Simulation summary

When rhombohedral RhPt3NaCs2Te6 (space group R-3m, No. 166) is calculated with r²SCAN+rVV10, the E_form is -0.74 eV atom⁻¹.
When orthorhombic BaBiCuSe3 (barium bismuth copper selenide) (space group Pnma, No. 62) is calculated with HSE06, the calculated lowest direct bandgap is 1.48 eV and the calculated energy gap including spin-orbit interaction is 0.92 eV.